Simulation summary

| compound | space group | system | method | remark | net magnetic moment μ [μ_B/atom] |
|---|---|---|---|---|---|
| CrNbCN | R3m | (11-20) surface plane, d_slab = 6.1 Å | r2SCAN | - | 0.76 |
| Hf5MnSb2 | I4/mcm | (101) surface plane, d_slab = 7.3 Å | r2SCAN | doubtful | 0.04 |
| ErCo2Si2 | I4/mmm | - | PBEsol+SOC | - | 0.49 |
| Ta5Nb2Co6 | R-3m | (10-11) surface plane, d_slab = 4.2 Å | r2SCAN+rVV10 | - | 0.47 |
| Co4PdNi | P-6m2 | - | PBEsol | - | 1.28 |
| K2MnI5 | I4mm | (100) surface plane, d_slab = 4.2 Å | TM | - | 0.50 |
| La3CrAl3Ge2 | P-62m | - | HSE06 | - | 0.34 |
| LaMn6Sn4Ge2 | P6/mmm | - | LDA | - | 0.99 |